DFT results

Crystal	Space group	Method	Average volume per atom [Å3/atom]
BeZrIrAl	F-43m	LAK	15.2